- CsNaSn<sub>2</sub>Sb<sub>2</sub> (#166): strained cells' stresses (r2SCAN+rVV10) P-wave modulus M as provided to AMSET 47 GPa
- Te<sub>7</sub>Se<sub>2</sub> (#13), temperature: 300, bands: hse06, carriers: holes, doping: 19: strained cells' stresses (r2SCAN) P-wave modulus M as provided to AMSET 20 GPa
- Th2Ni2InBi (I-42d), temperature: 900, bands: hse06, carriers: electrons, doping: 19: strained cells' stresses (r2SCAN) P-wave modulus M as provided to AMSET 159 GPa
- HgSe4 (P3121), temperature: 600, bands: hse06, carriers: electrons, doping: 19: strained cells' stresses (r2SCAN+rVV10) P-wave modulus M as provided to AMSET 41 GPa
- AgCuB<sub>2</sub>Se<sub>4</sub> (#82), temperature: 900, bands: hse06, carriers: electrons, doping: 19: strained cells' stresses (r2SCAN) P-wave modulus M as provided to AMSET 134 GPa
- ScSiSe<sub>3</sub> (#148), temperature: 600, bands: hse06, carriers: electrons, doping: 19: strained cells' stresses (r2SCAN+rVV10) P-wave modulus M as provided to AMSET 59 GPa
- TlScSe<sub>2</sub> (#194), temperature: 300, bands: hse06, carriers: electrons, doping: 19: strained cells' stresses (r2SCAN+rVV10) P-wave modulus M as provided to AMSET 89 GPa
- LiTlS (#129), temperature: 900, bands: hse06, carriers: electrons, doping: 19: strained cells' stresses (r2SCAN) P-wave modulus M as provided to AMSET 36 GPa
- pyrite-type MgTe<sub>2</sub>, temperature: 600, bands: hse06, carriers: holes, doping: 19: strained cells' stresses (r2SCAN+rVV10) P-wave modulus M as provided to AMSET 79 GPa
- ZnSbAs (P41212), temperature: 600, bands: hse06, carriers: electrons, doping: 19: strained cells' stresses (r2SCAN) P-wave modulus M as provided to AMSET 91 GPa
- ZrAuGa (#216), temperature: 900, bands: hse06, carriers: holes, doping: 19: strained cells' stresses (r2SCAN) P-wave modulus M as provided to AMSET 201 GPa
- BaAc2ZnTe5 (I4/mcm), temperature: 900, bands: hse06, carriers: electrons, doping: 19: strained cells' stresses (r2SCAN) P-wave modulus M as provided to AMSET 65 GPa